Computed values

[DFT (r2SCAN)] Y3Pd2Ga (P4/mmm), titanium at the yttrium position (8-fold site), 1 in every 12 substituted: cell length a = 3.491 Å, unit-cell parameter c = 10.56 Å, average distance from the dopant site to its 8 nearest neighbors = 2.781 Å, volume change per atom = -2.147 %
[hybrid DFT (HSE06)] CsZnBr3 (C2/m): cell length a = 12.74 Å, b-axis lattice constant = 10.29 Å, unit-cell parameter c = 5.887 Å, D_calc = 3.771 g/cm3, average nearest-neighbor distance ⟨dNN⟩ = 2.673 Å, interaxial angle β in the conventional cell = 91.75 degrees
[r2SCAN+D3(BJ)] CaCu2Bi2O4Se2 (I4/mmm): cell length a = 3.837 Å, unit-cell parameter c = 25.67 Å
[DFT (r2SCAN)] Ra2YOsO6 (Fm-3m), sulfur at the oxygen position, 1 in every 18 substituted (remark: not the ground state): cell length a = 8.568 Å, d_avg (doped site to nearest atom) = 2.287 Å, volume change per atom = 3.810 %
[DFT (r2SCAN)] TaNbC (P3m1): cell length a = 3.123 Å, unit-cell parameter c = 4.964 Å
[DFT-PBEsol] CuZn2GaSe4 (R3m): cell length a = 3.986 Å, unit-cell parameter c = 38.77 Å
[DFT (r2SCAN)] RuCoCu2 (P4/mmm), palladium at the ruthenium position, 1 in every 9 substituted: cell length a = 2.524 Å, unit-cell parameter c = 7.640 Å, average distance from the dopant site to its 12 nearest neighbors = 2.639 Å, volume change per atom = 0.169 %
[hybrid DFT (HSE06)] delafossite YCuO2 (R-3m): cell length a = 3.527 Å, unit-cell parameter c = 17.08 Å; vs observed: a = 3.533, c = 17.136 Å (delafossite)
[hybrid DFT (HSE06)] Rb2NaAs (P63/mmc): cell length a = 5.432 Å, unit-cell parameter c = 11.39 Å, D_calc = 3.067 g/cm3, average nearest-neighbor distance ⟨dNN⟩ = 3.385 Å, min. internuclear distance = 3.136 Å
[DFT (r2SCAN)] Sc3CoIn (P63/mmc), Rh substituting for Co, 1 in 6: cell length a = 6.916 Å, unit-cell parameter c = 5.115 Å, average distance from the dopant site to its 8 nearest neighbors = 2.569 Å, volume change per atom = 1.243 %
[DFT (r2SCAN)] Pt7Cu (Fm-3m), silver at the platinum position (next to 12 Pt), 1 in every 28 substituted: cell length a = 7.814 Å, average distance from the dopant site to its 12 nearest neighbors = 2.773 Å, volume change per atom = 0.330 %
[DFT (r2SCAN)] Hf2ZrCN2 (Immm): cell length a = 3.241 Å, b-axis lattice constant = 4.578 Å, unit-cell parameter c = 9.758 Å, D_calc = 11.20 g/cm3, average nearest-neighbor distance ⟨dNN⟩ = 2.282 Å, min. internuclear distance = 2.275 Å
[DFT (r2SCAN)] Ti5NbC3 (C2/m): cell length a = 9.532 Å, b-axis lattice constant = 7.103 Å, unit-cell parameter c = 7.824 Å
[DFT (r2SCAN)] ScTl2SbTe4 (P2/m), lead at the thallium position (site 1 of 2), 1 in every 8 substituted: cell length a = 7.645 Å, b-axis lattice constant = 4.333 Å, unit-cell parameter c = 8.334 Å, average distance from the dopant site to its 6 nearest neighbors = 3.313 Å, volume change per atom = -0.680 %
[DFT-PBEsol] AlB2-type VB2 (P6/mmm), Co substituting for V, 1 in 8: cell length a = 2.982 Å, unit-cell parameter c = 2.984 Å, average distance from the dopant site to its 12 nearest neighbors = 2.276 Å, volume change per atom = -0.234 %
[DFT-PBEsol] Pb2STe (P1): cell length a = 4.364 Å, b-axis lattice constant = 7.565 Å, unit-cell parameter c = 11.54 Å
[DFT (r2SCAN)] GaAl3P2As2 (R3m): cell length a = 3.940 Å, unit-cell parameter c = 38.62 Å
[DFT (r2SCAN)] Ti2GaN (R3m): cell length a = 2.984 Å, unit-cell parameter c = 20.09 Å, D_calc = 5.771 g/cm3, average nearest-neighbor distance ⟨dNN⟩ = 2.249 Å, min. internuclear distance = 2.067 Å; vs observed: Ti2GaN (hexagonal, P63/mmc): density 5.73 g/cm³ (calculated from lattice parameters)
[DFT (r2SCAN)] BaPdS2 (Cmcm), Sb substituting for S, 1 in 16: cell length a = 6.835 Å, b-axis lattice constant = 10.81 Å, unit-cell parameter c = 5.692 Å, average distance from the dopant site to its 2 nearest neighbors = 2.551 Å, volume change per atom = 1.845 %
[DFT (r2SCAN)] LaZrNi2Ge2 (P-3m1): cell length a = 4.188 Å, unit-cell parameter c = 7.260 Å, D_calc = 7.418 g/cm3, average nearest-neighbor distance ⟨dNN⟩ = 2.610 Å, min. internuclear distance = 2.433 Å
[hybrid DFT (HSE06)] LuBiO3 (Pnma), antimony at the bismuth position, 12.5% Sb substitution: cell length a = 6.156 Å, b-axis lattice constant = 8.276 Å, unit-cell parameter c = 5.666 Å, average distance from the dopant site to its 3 nearest neighbors = 2.015 Å, volume change per atom = -0.213 %
[DFT (r2SCAN)] Sr2Zn5Ge3 (Cmm2), lithium at the zinc position (next to 1 Ge and 4 Zn), 1 in every 15 substituted: cell length a = 6.038 Å, b-axis lattice constant = 6.025 Å, unit-cell parameter c = 11.01 Å, average distance from the dopant site to its 5 nearest neighbors = 2.603 Å, volume change per atom = 0.387 %
[DFT (r2SCAN)] kesterite Cu2ZnSnSe4 (I-4), Ru substituting for Sn, 1 in 4: cell length a = 5.661 Å, unit-cell parameter c = 11.28 Å, average distance from the dopant site to its 4 nearest neighbors = 2.386 Å, volume change per atom = -2.266 %
[DFT (r2SCAN)] La5In3O (Fmmm), zinc at the indium position (9-fold site), 1 in every 12 substituted: cell length a = 12.14 Å, b-axis lattice constant = 12.08 Å, unit-cell parameter c = 15.02 Å, average distance from the dopant site to its 9 nearest neighbors = 3.319 Å, volume change per atom = -0.870 %
[DFT-PBEsol] triclinic thallium antimony sulfide, tellurium at the sulfur position (site 4 of 4), 1 in every 16 substituted: cell length a = 6.068 Å, b-axis lattice constant = 6.327 Å, unit-cell parameter c = 11.79 Å, d_avg (doped site to nearest atom) = 2.861 Å, volume change per atom = 1.720 %
[DFT-PBEsol] IrRhCoCu (P3m1): cell length a = 2.642 Å, unit-cell parameter c = 8.372 Å, D_calc = 13.70 g/cm3, average nearest-neighbor distance ⟨dNN⟩ = 2.561 Å, min. internuclear distance = 2.534 Å
[DFT (r2SCAN)] Co5Cu2Al7 (P4/mmm): cell length a = 2.822 Å, unit-cell parameter c = 20.58 Å
[hybrid DFT (HSE06)] CdZnSe2 (I-42d): cell length a = 5.939 Å, unit-cell parameter c = 11.74 Å
[DFT (r2SCAN)] Ca2PdZn4Si3 (P-4m2), sodium at the calcium position, 1 in every 8 substituted: cell length a = 4.075 Å, unit-cell parameter c = 10.67 Å, average distance from the dopant site to its 16 nearest neighbors = 3.239 Å, volume change per atom = -0.042 %
[DFT (r2SCAN)] CaPt2O4 (P42/mmc), Sb substituting for Pt, 1 in 8: cell length a = 5.761 Å, unit-cell parameter c = 5.681 Å, average distance from the dopant site to its 4 nearest neighbors = 1.989 Å, volume change per atom = 2.112 %
[hybrid DFT (HSE06)] YAP (yttrium orthoaluminate), tantalum at the yttrium position, 1 in every 8 substituted: cell length a = 5.328 Å, b-axis lattice constant = 7.339 Å, unit-cell parameter c = 5.163 Å, average distance from the dopant site to its 8 nearest neighbors = 2.340 Å, volume change per atom = -0.339 %
[DFT (r2SCAN)] Nb2VPd9 (P4/mmm), titanium at the niobium position, 1 in every 4 substituted: cell length a = 3.921 Å, unit-cell parameter c = 11.79 Å, average distance from the dopant site to its 12 nearest neighbors = 2.763 Å, volume change per atom = -0.619 %